* NbW3S8 (Pmm2), +1.2% biaxial strain in the (010) plane: r²SCAN+D3(BJ) volume 18.6 Å³ per atom
* HfN₂V (P3̄m1): PBE calculated band gap E_g 0.00 eV
* Dy2NiAl12 (P4/nbm): PBE volume 18.7 Å³ per atom
* Fe₂MnNi (P2/m), fixed Fe₂PtNi cell: PBE magnetization M 2.32 μB/atom